Calculated properties

Ni4NbTi4P4 (I4/m) | r²SCAN | abs. cross section per particle volume (small sphere in water, 400–700 nm): 13 μm²/μm³ | abs. cross section per particle volume (small sphere in water, 700–1350 nm): 5.1 μm²/μm³
AuAg3Mg4 (R-3m) | r²SCAN | abs. cross section per particle volume (small sphere in water, 400–700 nm): 10 μm²/μm³ | abs. cross section per particle volume (small sphere in water, 700–1350 nm): 2.9 μm²/μm³
Ca8Au3As2 (Cmmm) | r²SCAN | abs. cross section per particle volume (small sphere in water, 400–700 nm): 22 μm²/μm³ | abs. cross section per particle volume (small sphere in water, 700–1350 nm): 11 μm²/μm³
Ir5NbTa4 (P4/mmm) | r²SCAN | abs. cross section per particle volume (small sphere in water, 400–700 nm): 8.1 μm²/μm³ | abs. cross section per particle volume (small sphere in water, 700–1350 nm): 8.4 μm²/μm³
HfZr3Mo8 (R3m) | r²SCAN | abs. cross section per particle volume (small sphere in water, 400–700 nm): 8.8 μm²/μm³ | abs. cross section per particle volume (small sphere in water, 700–1350 nm): 2.7 μm²/μm³
Al4Au2CaSi (P4/nmm) | r²SCAN | abs. cross section per particle volume (small sphere in water, 400–700 nm): 13 μm²/μm³ | abs. cross section per particle volume (small sphere in water, 700–1350 nm): 8.2 μm²/μm³
AuIr2La2 (Immm) | r²SCAN | abs. cross section per particle volume (small sphere in water, 400–700 nm): 11 μm²/μm³ | abs. cross section per particle volume (small sphere in water, 700–1350 nm): 5.8 μm²/μm³
Pd3Ca2Sb4 (I4/mmm) | r²SCAN | abs. cross section per particle volume (small sphere in water, 400–700 nm): 27 μm²/μm³ | abs. cross section per particle volume (small sphere in water, 700–1350 nm): 5.3 μm²/μm³
PtRhCaSi2 (I-4m2) | r²SCAN | abs. cross section per particle volume (small sphere in water, 400–700 nm): 23 μm²/μm³ | abs. cross section per particle volume (small sphere in water, 700–1350 nm): 5.3 μm²/μm³
Sm2Ni2In (Cmmm) | r²SCAN | abs. cross section per particle volume (small sphere in water, 400–700 nm): 18 μm²/μm³ | abs. cross section per particle volume (small sphere in water, 700–1350 nm): 5.7 μm²/μm³
W3V4Nb (Pmmm) | r²SCAN | abs. cross section per particle volume (small sphere in water, 400–700 nm): 11 μm²/μm³ | abs. cross section per particle volume (small sphere in water, 700–1350 nm): 5.0 μm²/μm³
CuPdBa (P-6m2) | r²SCAN | abs. cross section per particle volume (small sphere in water, 400–700 nm): 18 μm²/μm³ | abs. cross section per particle volume (small sphere in water, 700–1350 nm): 7.9 μm²/μm³